HSE06 run on triclinic K4Pt5I6Cl12 [P-1] finished: calculated least direct gap = 1.98 eV, calculated band gap with spin-orbit coupling = 1.83 eV
r²SCAN+U+rVV10 run on VN2O7 [P-1] finished: calculated least direct gap = 1.36 eV
r²SCAN+U run on Cr2Si5O12 [C2/m] finished: calculated least direct gap = 2.75 eV
r²SCAN+U run on monoclinic MnScThO5 [Pc] finished: calculated least direct gap = 0.78 eV
r²SCAN+U run on triclinic CaMnO(SeO3) [P-1] finished: calculated least direct gap = 1.38 eV
r²SCAN run on monoclinic LaSmSiO5 [P2_1/c] (remark: 4f levels left out) finished: calculated least direct gap = 5.33 eV
r²SCAN+rVV10 run on tetragonal TiWO5 [I4/m] finished: calculated least direct gap = 1.99 eV
r²SCAN run on orthorhombic GaRhF6 [Imma] finished: calculated least direct gap = 1.72 eV